Compound & Symmetry & Theory & Bulk modulus B [GPa] & experiment \\
\hline
Cu & Fm-3m & PBE & 139 & bulk modulus = 140 GPa (fcc) \\